DFT results

We ran HSE06 on r2SCAN geometries on a Ga atom (with a share of the trapped electrons; neighbours O at 1.84, 1.88 and 1.98 Å; nearest metal In at 2.65 Å; 2.17 Å from the defect) at an O vacancy holding one H (charge -1; as H on metal; the missing O was bonded to 3 In and 1 Ga; nearest metals Ga at 2.0 Å, Ga at 2.2 Å, In at 2.3 Å, In at 2.3 Å and In at 2.9 Å) in amorphous InGaZnO4 (remark: such values missed their lab check; a learned potential made the glass; metals trap two of the electrons, and in HSE06 such forms are almost never as stable as charge +1; includes a lasting rearrangement of the glass) and found that its quadrupole coupling C_Q of ⁷¹Ga is 23.1 MHz and its field-gradient asymmetry η is 0.35. We ran r2SCAN with semicore states on a Ga atom (bonded to 4 O at 1.78 to 1.90 Å) in amorphous InGaZnO_x (In/Ga/Zn molar ratio 2/1/2) (quenched structure 2, no defects) (remark: such values missed their lab check; a learned potential made the glass) and found that its quadrupole coupling C_Q of ⁷¹Ga is -25.9 MHz. We ran r2SCAN on a Ga atom (bonded to 5 O at 1.85 to 2.12 Å) in amorphous InGaZnO_x (In/Ga/Zn molar ratio 1/4/1) (quenched structure 2, no defects) (remark: such values missed their lab check; a learned potential made the glass) and found that its quadrupole coupling C_Q of ⁷¹Ga is 10.8 MHz and its field-gradient asymmetry η is 0.18. We ran r2SCAN on a Ga atom (bonded to 5 O; to 6 O without the defect; 2.78 Å from the defect) at interstitial H (charge +1; as a hydroxyl; nearest metals Ga at 2.5 Å, Ga at 2.7 Å, Ga at 2.8 Å, Ga at 2.8 Å and Ga at 2.8 Å) in Ga$_2$O$_3$ with an amorphous structure (remark: such values missed their lab check; a learned potential made the glass) and found that its quadrupole coupling C_Q of ⁷¹Ga is 18.2 MHz and its field-gradient asymmetry η is 0.64. We ran LAK on r2SCAN geometries on a Ga atom (bonded to 5 O; 3.92 Å from the defect) at interstitial H (charge -1; as H on metal; nearest metals In at 1.9 Å, In at 2.0 Å, In at 2.8 Å, In at 3.1 Å and In at 3.4 Å) in amorphous InGaZnO_x (In/Ga/Zn molar ratio 2/2/1) (remark: such values missed their lab check; a learned potential made the glass; usually not the lowest form at this charge) and found that its quadrupole coupling C_Q of ⁷¹Ga is 14.5 MHz. We ran LAK on r2SCAN geometries on a Ga atom (bonded to 5 O at 1.87 to 2.09 Å) in amorphous oxide of Ga and Zn in the atomic ratio 5:1 (quenched structure 1, no defects) (remark: such values missed their lab check; a learned potential made the glass) and found that its quadrupole coupling C_Q of ⁷¹Ga is -24.5 MHz. When a Ga atom (bonded to 4 O; 3.90 Å from the defect) at an O vacancy (charge +2; the missing O was bonded to 2 Ga and 1 Zn; nearest metals Zn at 2.2 Å, Ga at 2.3 Å, Ga at 2.6 Å, Zn at 3.3 Å and Zn at 3.5 Å) in amorphous InGaZnO_x (In/Ga/Zn molar ratio 1/2/1) is calculated with r2SCAN (remark: such values missed their lab check; a learned potential made the glass; the sign means little, as η is near 1), the quadrupole coupling C_Q of ⁷¹Ga is -13.5 MHz and the field-gradient asymmetry η is 0.93. When a Ga atom (bonded to 4 O; 3.65 Å from the defect) at an O vacancy (charge 0; the missing O was bonded to 2 Ga and 1 Zn; nearest metals Ga at 1.5 Å, Ga at 1.7 Å, Zn at 2.2 Å, Ga at 3.2 Å and Ga at 3.3 Å) in amorphous oxide of Ga and Zn in the atomic ratio 2:1 is calculated with HSE06 on r2SCAN geometries (remark: such values missed their lab check; a learned potential made the glass), the quadrupole coupling C_Q of ⁷¹Ga is 17.6 MHz. We ran HSE06 on r2SCAN geometries on a Ga atom (bonded to 4 O; 2.99 Å from the defect) at interstitial H (charge +1; as a hydroxyl; nearest metals In at 2.4 Å, In at 2.8 Å, In at 2.8 Å, In at 2.9 Å and Ga at 3.0 Å) in amorphous In-Ga-Zn oxide (In:Ga:Zn = 4:1:1) (remark: such values missed their lab check; a learned potential made the glass) and found that its quadrupole coupling C_Q of ⁷¹Ga is -18.9 MHz. When a Ga atom (bonded to 4 O; 3.76 Å from the defect) at interstitial H (charge -1; as a hydroxyl; nearest metals Ga at 2.4 Å, Zn at 2.7 Å, Ga at 2.9 Å, In at 3.1 Å and In at 3.2 Å) in amorphous InGaZnO_x (In/Ga/Zn molar ratio 1/3/2) is calculated with LAK on r2SCAN geometries (remark: such values missed their lab check; a learned potential made the glass; metals trap two of the electrons, and in HSE06 such forms are almost never as stable as charge +1; includes a lasting rearrangement of the glass), the quadrupole coupling C_Q of ⁷¹Ga is -13.2 MHz. We ran LAK on r2SCAN geometries on a Ga atom (bonded to 5 O at 1.88 to 2.15 Å) in amorphous InGaZnO_x (In/Ga/Zn molar ratio 1/1/2) (quenched structure 3, no defects) (remark: such values missed their lab check; a learned potential made the glass) and found that its quadrupole coupling C_Q of ⁷¹Ga is -27.0 MHz. When a Ga atom (bonded to 4 O; 2.43 Å from the defect) at interstitial H (charge +1; as a hydroxyl; nearest metals Ga at 2.4 Å, Ga at 2.6 Å, Zn at 2.6 Å, Zn at 2.6 Å and Zn at 2.6 Å) in amorphous Ga-Zn oxide (Ga:Zn = 1:1) is calculated with HSE06 on r2SCAN geometries (remark: such values missed their lab check; a learned potential made the glass; includes a lasting rearrangement of the glass), the quadrupole coupling C_Q of ⁷¹Ga is -15.2 MHz. When a Ga atom (bonded to 4 O; 3.19 Å from the defect) at an O vacancy (charge +2; the missing O was bonded to 2 In and 1 Zn; nearest metals Zn at 2.0 Å, In at 2.3 Å, In at 2.6 Å, Ga at 3.2 Å and Zn at 3.3 Å) in amorphous In-Ga-Zn oxide (In:Ga:Zn = 3:1:2) is calculated with r2SCAN (remark: such values missed their lab check; a learned potential made the glass), the quadrupole coupling C_Q of ⁷¹Ga is 9.0 MHz and the field-gradient asymmetry η is 0.34. We ran LAK on r2SCAN geometries on a Ga atom (bonded to 4 O; 3.08 Å from the defect) at interstitial H (charge -1; as H on metal; nearest metals Ga at 1.5 Å, Ga at 2.2 Å, Ga at 2.8 Å, Ga at 3.1 Å and Ga at 3.7 Å) in amorphous oxide of In and Ga in the atomic ratio 1:2 (remark: such values missed their lab check; a learned potential made the glass; usually not the lowest form at this charge; includes a lasting rearrangement of the glass) and found that its quadrupole coupling C_Q of ⁷¹Ga is -19.7 MHz. When a Ga atom (bonded to 5 O; 2.39 Å from the defect) at interstitial H (charge +1; as a hydroxyl; nearest metals Ga at 2.4 Å, In at 2.5 Å, Ga at 2.5 Å, In at 2.6 Å and In at 3.3 Å) in amorphous In-Ga oxide (In:Ga = 3:1) is calculated with r2SCAN (remark: such values missed their lab check; a learned potential made the glass), the quadrupole coupling C_Q of ⁷¹Ga is 15.4 MHz and the field-gradient asymmetry η is 0.69. We ran r2SCAN with semicore states on a Ga atom (bonded to 6 O at 1.92 to 2.06 Å) in amorphous In-Ga oxide (In:Ga = 1:5) (defect-free, quenched sample 2) (remark: such values missed their lab check; a learned potential made the glass) and found that its quadrupole coupling C_Q of ⁷¹Ga is 11.5 MHz.